[r²SCAN molecular dynamics] monolayer MoS₂, one impact of a neutral 25 eV Cl atom, incidence along the surface normal, impact parameters of 1.44 Å and 1.89 Å with respect to two first-layer S atoms, surface temperature 0 K, depth counted downward from the top host atom (remark: one trajectory, not a mean): projectile depth position (t = 0.8 fs) = -3.41 angstrom, projectile depth position (t = 6.1 fs) = -2.78 angstrom, projectile depth position (t = 11.5 fs) = -2.15 angstrom, projectile depth position (t = 16.9 fs) = -1.52 angstrom, projectile depth position (t = 22.6 fs) = -0.90 angstrom, projectile depth position (t = 25.5 fs) = -0.63 angstrom
[r²SCAN molecular dynamics] p(2×2)-reconstructed clean Si(100) with buckled dimers, one impact of a neutral 75 eV Ar atom, normal incidence, impact line 1.79 Å from a top Si atom and 0.84 Å from another Si atom 1.4 Å below the top, slab at 0 K, at peak force on the projectile (remark: the slab is thin for this impact; one trajectory, not a mean): instantaneous penetration depth of the projectile from the topmost host atom (negative above it) = 0.68 angstrom